Computed values

With SevenNet-l3i5 (machine-learned potential), we obtain for Co6LiZnGa4 (I4/mmm, tetragonal) (biaxially strained by +1% in the (100) plane) a volume per atom of 12.0 Å^3/atom.